Simulation summary

amorphous Al2O3 with no adsorbates or capping groups, etch step CHF3(g) → CF2 (near the surface, with no covalent bond to it) + F (on 1 Al) + H (on 1 O) (CHF3 breaking its C-F bond), lateral cell size: 1.11 nm² by rev-vdW-DF2//r2SCAN+rVV10 (remark: not checked against measurements; one patch of a glass that a learned potential made) → adsorption energy E_ads before reaction (negative = exothermic) -0.53 eV, relative energy of the product (separated reactants = 0) -0.24 eV
H-terminated 3C-SiC(001)-(2×1), reaction NH3(g) + H* → NH2* + H2(g) (exchange with a surface group; the two bonds swap partners) at a surface Si atom, 1.52 nm² simulation cell by ωB97M-V//r2SCAN+rVV10 (remark: not checked against measurements) → E_ads before reaction (negative = bound) -0.27 eV, reaction energy after desorption of the gaseous product, relative to the separated reactants -0.33 eV, ΔE_rxn from the separated reactants to the adsorbed products, prior to desorption -0.39 eV, energy needed to release the adsorbed product into the gas phase 0.06 eV